Calculated properties

1. α-cristobalite SiO$_{2}$(101) with single silanols (one OH per surface Si) at 4.9 per nm², reaction O-WF5* + AlMe3 → O-WMeF4* + AlMe2F (ligand swap with a co-reactant; following O-H* + WF6 → O-WF5* + HF; the grafted W is bonded to one O of the surface), surface cell area 1.63 nm²: HSE06-D3(BJ)//r²SCAN+rVV10 with a ωB97M-V cluster correction (remark: not checked against measurements) ΔE$_{ads}$ before reaction (negative if bound) -1.09 eV, reaction energy from separated reactants to separated products -0.47 eV, reaction energy excluding product desorption (separated reactants to adsorbed products) -0.71 eV, product desorption energy 0.23 eV
2. O_i point defect near the interface of a-ZrO$_{2}$ on a-Al$_{2}$O$_{3}$, in amorphous Al$_{2}$O$_{3}$, 0.9 Å away from interface 1, relaxed coordination 2 × Al + 1 × Zr in charge state +2 and 3 × Al in charge state -2: HSE06 hybrid DFT (remark: one site in one model; the defect moves or rebonds away from this site) total spin magnetic moment (q = 0) 0.00 μ_B, minimum bond length at the O atom (O–Al bond), charge state 0 1.745 Å, q$_{IAO}$(O), charge state 0 -0.86 e
3. zinc blende GaP, defect pair of interstitial hydrogen and gallium-site silicon (H$_\text{i}$–Si$_\text{Ga}$), charge 0, C3v symmetry, local vibrational mode: the 3rd highest of 4, 2-fold degenerate: PBEsol at r²SCAN's lattice harmonic mode frequency ω (64-site supercell, Brillouin zone sampled at one point) 461 1/cm
4. Y (#194), cleavage along the (0001) plane, cut across the 2.85 Å interlayer gap: r2SCAN meta-GGA (remark: not checked against measurements; a lower, probably false magnetic state was set aside) relaxed cleavage energy (sum over both faces, 1×1 cell) 2.22 J/m^2, unrelaxed cleavage energy (total for both faces) 2.22 J/m^2, peak tensile stress in unrelaxed cleavage 8.34 GPa, separation δ at maximum traction 1.15 Å, ideal work of separation per severed bond (no relaxation) 0.54 eV
5. alpha-quartz GeO$_{2}$ (#152), interstitial tin (Sn$_\text{i}$), lowest-energy state along the hop path: HSE06 hybrid DFT (remark: not checked against measurements) min eig(P$_{ij}$), elastic dipole tensor, q = +2, E$_{F}$ − E$_{VBM}$ = 0 (positive for expansion) 1.2 eV, middle of the three eigenvalues of the elastic dipole P, charge state q = +2, Fermi level pinned at the VBM, P > 0 for expansion 3.9 eV, largest elastic dipole eigenvalue at charge +2, Fermi energy at the valence-band maximum (positive if the lattice expands) 10.8 eV
6. wurtzite AlN (P63mc), Li on Al's site next to S on N's site, charge 0, spin 1/2, about Cs symmetry, nucleus: S with 1 Li at 2.17 Å and 3 Al at 2.19 to 2.26 Å, part of the defect, 3.12 Å from the atom with the most spin: PBEsol on HSE06 geometries (remark: the isotropic part lacks core polarization) ³³S Fermi contact hyperfine coupling 5.00 MHz, anisotropic ³³S hyperfine parameter b (A∥ = a + 2b) 4.69 MHz
7. bare Si0.5Ge0.5(100), with buckled dimers (p(2×2)), Cl atom (bonded to Si, and to Si of the surface) of intact adsorbed Si2Cl6, coverage 0.82 per nm²: HSE06 ΔSCF on r²SCAN+rVV10 geometries (remark: not checked against measurements; one random arrangement of the alloy; at best metastable, as a reacted form is lower) E$_{B}$(Cl 2p3/2) − E$_{B}$(Cl 2p3/2, Cl bonded to Si in Si$_{2}$Cl$_{6}$ gas) -1.82 eV
8. bare Cu(111), C atom (in C2H6Al; bonded to 3 H and Al; one of 2 alike) of the adsorbed product of the step AlHMe2 → AlMe2* + H*, coverage 1.14 per nm²: RPBE ΔSCF on r²SCAN+rVV10 geometries (remark: not checked against measurements; the product may have lower forms) core-level C 1s binding-energy shift (relative to C bonded to 3 H and Al in gaseous AlHMe2, after adding the adsorbate-free surface's work function) -1.93 eV
9. gaseous Se(OH)(OiPr), name: hydroxo(isopropoxo)selenium: G0W0@ωB97X-D3(BJ)//ωB97X-D3(BJ) (remark: not checked against measurements) negative of the energy of occupied level 14 relative to vacuum, counted from the highest, degenerate levels grouped 21.9 eV, negative of the energy of occupied level 15 relative to vacuum, counted from the highest, degenerate levels grouped 22.7 eV, negative of the energy of occupied level 16 relative to vacuum, counted from the highest, degenerate levels grouped 25.0 eV, negative of the energy of occupied level 17 relative to vacuum, counted from the highest, degenerate levels grouped 31.0 eV, negative of the energy of occupied level 18 relative to vacuum, counted from the highest, degenerate levels grouped 31.8 eV
10. surface step AlH$_{3}$(N(CH$_{3}$)$_{3}$)* → N(CH$_{3}$)$_{3}$* + AlH$_{3}$* on O-precovered Ru(0001) (9.8 O per nm²), 1.02 nm² surface supercell: RPBE//rev-vdW-DF2 (remark: the barrier may be too high, as the path starts above the reactants' lowest state) ΔE$_{a}$,app (covered − clean), with gas-phase reference states 1.19 eV
11. NiCl$_{2}$(10-14) with one added NiCl$_{2}$ unit, reaction NiBr* + Cl* → NiClBr(g) at the added Ni atom (originally bonded to 4 Cl), surface unit cell of 1.44 nm²: HSE06-D3(BJ)//r²SCAN+rVV10 (remark: not checked against measurements) desorption energy (E$_{des}$) of the etch product 1.50 eV
12. V_O + H near the interface of a-SiO$_{2}$ on a-InGaZnO$_{4}$, 5.6 Å from interface 2 on the amorphous SiO$_{2}$ side: HSE06 hybrid DFT (remark: one site in one model; the passivant doesn't stay bonded at the defect; its depth differs with its charge; this method missed its lab check) isotropic 29Si hyperfine splitting constant of the atom bearing the most spin density, in the +2 charge state -1283.2 MHz
13. amorphous indium gallium oxide with an atomic In:Ga ratio of 1:2, Ga atom (bonded to 4 O; 3.14 Å from the defect) at interstitial H (charge -1; as H on metal; nearest metals Ga at 1.6 Å, Ga at 1.8 Å, Ga at 2.9 Å, Ga at 3.1 Å and In at 3.2 Å): r2SCAN meta-GGA (remark: not checked against measurements; a learned potential made the glass; usually not the lowest form at this charge; includes a lasting rearrangement of the glass; without the cell's charged background, about 0.2 eV higher per unit of positive charge; with the core hole its sign may differ) initial-state contribution to the Ga 1s binding energy shift from the average over Ga atoms in the defect-free film -0.18 eV, ΔE$_{B}$(Ga 1s, initial state) with respect to the same site in the defect-free cell -0.02 eV
14. gas-phase formation of SiH$_{2}$IOCH$_{2}$CH$_{3}$ and HI from SiH$_{2}$I$_{2}$ and CH$_{3}$CH$_{2}$OH by protonolysis: r²SCAN-D4//ωB97X-D3(BJ) heat of reaction ΔH at 298 K -29.5 kJ mol⁻¹
15. exchange reaction Ni(C$_{2}$H$_{5}$)Cl(g) + Zn(C$_{2}$H$_{5}$)$_{2}$(g) → Ni(C$_{2}$H$_{5}$)$_{2}$(g) + Zn(C$_{2}$H$_{5}$)Cl(g): r²SCAN-D4//ωB97X-D3(BJ) (remark: not checked against measurements) heat of reaction ΔH at 298 K -51.8 kJ mol⁻¹
16. SrF$_{2}$(111), reaction Sr(NMe2)* + F* + HNMe2(g) → Sr(NMe2)2* + HF(g) at a top Sr atom (originally bonded to 7 F), surface unit cell of 1.29 nm²: ωB97M-V//r²SCAN+rVV10 (remark: not checked against measurements) reaction energy for uptake of the ligand 2.18 eV
17. single F atom inserted into amorphous W$_{4}$N, ensemble average over cells: r²SCAN on a learned potential's geometries (remark: an unconverged hop may be higher; a learned potential made the glass) mean hop length along the easiest endless path 1.8 Å
18. reaction ZrCpCl3* + H* → ZrCl3* + CpH* on Al-terminated D023-ZrAl3(110): harmonic transition-state theory on optB88-vdW//rev-vdW-DF2 (remark: the same calculation in rev-vdW-DF2 missed its lab check on barriers; only an estimate, as no saddle converged) log10 of the forward reaction rate per site in s⁻¹ at unit coverages and 200 °C -7.8, log10 of the forward reaction rate per site in s⁻¹ at unit coverages and 300 °C -4.3, log10 of the forward reaction rate per site in s⁻¹ at unit coverages and 400 °C -1.8, common logarithm of the rate constant of the back reaction in s⁻¹ per site, at 300 °C and unit coverages 2.1
19. amorphous mixed oxide of indium, gallium and zinc in the atomic proportions 2:3:1, O atom (bonded to 3 Ga; 3.46 Å from the defect) at interstitial H (charge -1; as a hydroxyl; nearest metals Ga at 2.3 Å, Ga at 2.4 Å, In at 2.7 Å, In at 2.8 Å and In at 3.0 Å): HSE06 on r²SCAN geometries (remark: such values missed their lab check; a learned potential made the glass; metals trap two of the electrons, and in HSE06 such forms are almost never as stable as charge +1; includes a lasting rearrangement of the glass) NQCC C_Q for ¹⁷O 5.70 MHz
20. H-terminated 3C-SiC(001)-(2×1), reaction Cl(g) + H* → HCl(g) (abstraction by a radical) at a surface Si atom, surface cell area 1.52 nm²: RPBE//r²SCAN+rVV10 (remark: r2SCAN+rVV10 missed its lab check on barriers; no saddle was found; the barrier from the intact adsorbed state is unknown; the path is probably at a poor site) overall reaction barrier, maximum energy rise from any state to a subsequent state, including product desorption 0.05 eV
21. Hf1 O4 Si1 (#141), defect pair of silicon on the hafnium site and silicon-site aluminum (Si$_\text{Hf}$–Al$_\text{Si}$), charge -2, spin 1/2, about C1 symmetry, nucleus: O with 1 Si at 1.59 Å and 1 Hf at 2.07 Å, 2.75 Å from the atom with the most spin: PBEsol on HSE06 geometries ¹⁷O A$_{iso}$ -51.5 MHz, ¹⁷O anisotropic HFCC A$_{aniso}$ (A∥ = A$_{iso}$ + 2A_aniso) -4.69 MHz, ¹⁷O quadrupole coupling constant -2.44 MHz, net unpaired spin inside the atomic Voronoi polyhedron 0.051 electrons
22. Ge1 Te1 (#160), polar rhombohedral phase, uniaxial tensile stress along [10-1-1], lateral stresses relaxed: r2SCAN meta-GGA true stress at 7.5% tensile strain 1.49 GPa, true stress at 8.8% tensile strain 1.56 GPa, true stress at 10% tensile strain 1.52 GPa, true stress at 12.5% tensile strain 1.48 GPa
23. HF-modified (1.8 nm⁻²) reconstructed a-Al$_{2}$O$_{3}$ surface with OH, recoil ejection of AlF2 from the surface, COM kick to AlF$_{2}$ along the outward normal, 2 Al-O bonds to slab, group's Al at depth 1.68 Å from topmost atom, A$_{cell}$ = 1.11 nm², T = 0 K: r2SCAN meta-GGA (remark: a learned potential made the glass; on a coarse k-mesh that may miss the band edges) calculated electronic band gap of the surface slab before the recoil impulse 4.22 eV
24. gaseous TiCp(OH)3, name: (cyclopentadienyl)trihydroxotitanium: binary-encounter-Bethe (BEB) theory on G0W0 levels//ωB97X-D3(BJ) (remark: not checked against measurements) electron-impact total ionization cross section (TICS) at 70 eV 21.7 Å², electron-impact total ionization cross section (TICS) at 100 eV 21.5 Å², electron-impact total ionization cross section (TICS) at 200 eV 17.6 Å², electron-impact total ionization cross section (TICS) at 500 eV 10.6 Å², electron-impact total ionization cross section (TICS) at 1000 eV 6.52 Å²